DFT results

Formula	Symmetry	Case	Method	Remark	Result
HfTaN	Pm	Pm order with 50% unlike pairs	r2SCAN meta-GGA	-	computed band gap 0.00 eV
TiNbRh$_{4}$	F$\bar{4}$3m	-	MACE-MPA-0 (machine-learned potential)	without LO-TO splitting	highest zone-center phonon frequency 330 cm⁻¹
FePtPdNi	Pmmm	-	RPBE	-	net magnetic moment 1.17 μB per atom
Ga$_{2}$Al$_{2}$Sb$_{3}$As	C2	-	PET-OMat-S (machine-learned potential)	-	shear modulus (Hill average) 30.71 GPa; Young's modulus (Hill average) 76.38 GPa; highest zone-centre vibration of the computed cell 325.4 cm⁻¹; energy relative to the Fmm2 order -0.253 meV/atom